| compound | space group | system | functional | remark | result |
|---|---|---|---|---|---|
| β-phase Si3N4 (0001) surface functionalized with chlorine at 6.0 atoms/nm² and NH at 6.0 groups/nm² | - | etch step (*N)2(*NH)SiCl + H2O(g) → (*N)2SiCl(OH)···*NH2 (H2O adding across the Si-N back bond (to *NH)), periodic slab with a lateral area of 1.50 nm² | rev-vdW-DF2//r²SCAN+rVV10 | r2SCAN+rVV10 missed its lab check on barriers; other bonds change too; the product isn't quite the equation's | reverse barrier 1.40 eV |
| the aqueous cleavage of the Hf-O bond of Hf(OH)3-OHf(OH)3 (a cluster model of HfO2) by acid hydrolysis with H3O⁺ | - | 2 further explicit waters, etchant at 1 mol/L, hydrolysis | B3LYP-D4/C-PCM | this method missed its lab check; the metal has fewer neighbors than in many solids, so may react far more easily than its film; the metal may hold too few waters; ωB97M-V's barriers on metals are below measured ones; forms with a further bridge, which can be much lower, were left out | G(top) − G(bottom) at 25 °C for the two points that set the ωB97M-V barrier 48.7 kJ/mol |
| aluminum nitride | - | Sc substitutional on Al neighboring an Y substitutional on Al, most favourable atomic arrangement for each defect charge | DFT-r2SCAN | not checked against measurements | V_rel (q = 0) 19.4 Å³; rate of change of formation energy with (001) in-plane biaxial tensile strain at charge 0 -498 meV/%; strain derivative of the defect formation energy for uniaxial stress along [100] (tensile strain positive), charge state 0, minimum over defect orientations -181 meV/%; strain derivative of the defect formation energy for uniaxial stress along [100] (tensile strain positive), charge state 0, maximum over defect orientations -176 meV/% |
| Ir(CH2CHCH2)3(ads) on H-precovered Ir(211) with an H areal density of 5.5 × 10^14 cm⁻² | - | simulation cell of 1.82 nm² in the surface plane | rev-vdW-DF2 | - | minimum Ir(ads)-Ir(surf) bond distance 2.73 Å; minimum bond length from adsorbed-species carbon to surface iridium 2.08 Å; minimum bond length from adsorbed-species hydrogen to surface iridium 1.97 Å; longest C–C bond in the adsorbed species 1.50 Å; length of the longest Ir-C bond within the adsorbed species 2.27 Å; C-H bond length of the adsorbed species 1.15 Å |
| magnesium oxide | - | B substitutional on O | DFT-r2SCAN | the spin is unsure | local magnetic moment on the B atom in charge state +4, within its PAW sphere 0.00 μB |
| dissociation of adsorbed MoBr into adsorbed Mo and Br on Si-terminated hexagonal MoSi2(10-11) | - | - | RPBE//rev-vdW-DF2 | this method puts whole depositions too far uphill; the surface itself rearranges | reaction energy with each species adsorbed separately 0.99 eV |
| TiSi2(111) surface reaction SiH3CH3* → SiH2CH3* + H* (C54 structure, Si-terminated slab, 17.6 at./nm² of preadsorbed Ti) | - | simulation cell of 1.36 nm² in the surface plane | r²SCAN+rVV10//rev-vdW-DF2 | the same calculation in rev-vdW-DF2 missed its lab check on clean surfaces' barriers; the program warned about an electronic state; an adsorbed state may be short-lived; it may split as it lands | Ea from the adsorbed reactant 0.03 eV |
| bare In0.5Ga0.5As(110) surface | - | surface Ga atom (bonded to 3 As, and to P of the adsorbate; 0.6 Å below the adsorbate-free surface's top heavy atom) beside intact adsorbed PH3, adsorbate coverage of 0.69 per nm² | PBEsol ΔSCF on r²SCAN+rVV10 geometries | its lab check passed, but had no case like this; the alloy is an ordered stand-in; its calibration, in a metal, may not carry over | binding energy Eb of the gallium 2p3/2 level with respect to the vacuum level of the surface without adsorbates (calibrated to one measured line) 1121.70 eV |
| cubic Ga3AlP4 | P-43m | Li substitutional on Al, chemically ordered alloy | DFT-r2SCAN | - | Bader charge of the Li atom in charge state +4 0.87 e; Bader charge of the Li atom in charge state -2 0.84 e |
| an extra W atom in amorphous SiO2 of ordinary density, built by bond switching | - | charge +1, Fermi level at mid-gap, mean over cells' lowest sites | HSE06 on r²SCAN geometries | not checked against measurements; the glass is a bond-switching model | dissolution energy with respect to a free W atom -1.97 eV |
| nitrided SiO2 on Si0.75Ge0.25(110) strained to Si | - | Si atom (bonded to 3 O at 1.60 to 1.61 Å and 1 N at 1.73 Å; bonded to the added O; 0.8 Å into the amorphous SiO2 from the interface) at an N dangling bond (backed by two Si) with O in place of the N (charge 0; 0.1 Å into the amorphous SiO2 from the interface) in a stack | PBEsol ΔSCF on HSE06 geometries | atoms' shifts narrowly missed their lab check; one small model of the interface; the frozen core made Si's shifts 12% too large in test molecules | ΔEB(Si 2p) relative to the same atom in the defect-free system 0.34 eV; initial-state component of the Si 2p CLS vs. the same atom in the defect-free cell 0.25 eV; core-hole screening contribution to the Si 2p shift with respect to the same atom in the absence of the defect 0.09 eV |
| Ir6 cluster adsorbed on clean alpha-MoO3(010) | - | minimum-energy configuration found, non-reacted with the surface | DFT-PBEsol | the same calculation in r2SCAN+rVV10 missed its lab check; includes a change of depth between the clusters | energy required to break up into separate 3- and 3-atom clusters on the surface 1.72 eV |
| cerium-doped Hf0.5Zr0.5O2 in the polar Pca2_1 phase, Ce on 12.5% of cation sites | - | (001)-oriented film at 0% epitaxial strain, biaxial, one Hf14Zr14Ce4O64 special quasirandom structure, uniform switching through the t-phase | HSE06 on r²SCAN+rVV10 geometries | - | calculated energy gap (at the transition state) 4.02 eV |
| HZO | Pc | N substitutional on O neighboring a W substitutional on Hf, polar orthorhombic phase, Hf and Zr in alternate (001) planes, charge 0, spin 1/2, on the O site with 2 Hf and 1 Zr at a mean 2.11 Å, about C1 symmetry, nucleus: Zr with 7 O at 2.04 to 2.28 Å, 3.4 Å from the atom with the most spin | PBEsol on HSE06 geometries | hardly checked against measurements for such a metal; the isotropic part lacks core polarization | axial hyperfine parameter b of ⁹¹Zr (defined by A∥ = a + 2b) -0.94 MHz |
| bare β-Ga2O3(010) | - | ordered monolayer of the phosphonic acid C10H6F17O3P (R-PO(OH)2 → RPO3H* + H*, R = 1H,1H,2H,2H-perfluorodecyl, H* on a surface anion) | rev-vdW-DF2 | this kind of calculation missed its lab check; at one density or more, protons moved, so the layer isn't quite the equation's product; at one density or more, includes a rearrangement of the surface | coverage Γ with the lowest energy per adsorbed molecule (1.46 or 2.91) 1.46 molecules/nm² |
| hcp-Ru STGB (20-21)[1-210] with Zr solute | - | A = 0.72 nm² per solute | DFT-r2SCAN | not checked against measurements; the host has moments that may be an artifact | surface segregation energy from a substitutional site in bulk Ru, solute at its most stable site on either fracture surface (negative if bound) -1.69 eV |